Calculated properties

Calculations on Al0.75Sc0.25N (wurtzite), Ga content 8.33% of cation sites (unstressed, disorder represented by a single Al32Sc12Ga4N48 quasirandom cell) with r2SCAN (remark: the same calculation in r2SCAN+rVV10 missed its lab check) yield an electromechanical coupling coefficient k_t² of 13.3 %.
Calculations on GaN (wurtzite), In content 16.7% of cation sites ((0001) growth plane, +1% biaxial strain, disorder represented by a single quasi-random Ga40In8N48 supercell) with r2SCAN+rVV10 (remark: not checked against measurements) yield an electromechanical coupling coefficient k_t² of 2.9 %.
Calculations on AlN (wurtzite), In content 33.3% of cation sites ((0001) growth plane, +1% biaxial strain, disorder represented by a single quasi-random Al32In16N48 supercell) with r2SCAN+rVV10 (remark: this method missed its lab check) yield an electromechanical coupling coefficient k_t² of 7.0 %.
Calculations on wurtzite GaN co-doped with Sr (25% of cation sites) and Zr (25% of cation sites) (unstressed, disorder represented by a single Ga24Sr12Zr12N48 quasirandom cell) with LDA (remark: not checked against measurements) yield an electromechanical coupling coefficient k_t² of 11.7 %.
Calculations on AlN (wurtzite), B content 16.7% of cation sites ((0001) growth plane, -3% biaxial strain, disorder represented by a single quasi-random Al40B8N48 supercell) with PBEsol (remark: the same calculation in r2SCAN+rVV10 missed its lab check; linear only in small strains; functionals disagree widely) yield an electromechanical coupling coefficient k_t² of 1.6 %.
Calculations on wurtzite AlN co-doped with Mg (8.33% of cation sites) and Ti (8.33% of cation sites) ((0001) growth plane, -3% biaxial strain, disorder represented by a single quasi-random Al40Mg4Ti4N48 supercell) with LDA (remark: the same calculation in r2SCAN+rVV10 missed its lab check) yield an electromechanical coupling coefficient k_t² of 4.6 %.
With LDA, we obtain for wurtzite GaN with Sc on 16.7% of the cation sites (stress-free, one quasi-random Ga40Sc8N48 cell) (remark: not checked against measurements) an electromechanical coupling coefficient k_t² of 4.5 %.
Calculations on Ga0.75Sc0.25N (wurtzite), La content 4.17% of cation sites (unstressed, disorder represented by a single Ga34Sc12La2N48 quasirandom cell) with r2SCAN+rVV10 (remark: not checked against measurements) yield an electromechanical coupling coefficient k_t² of 8.1 %.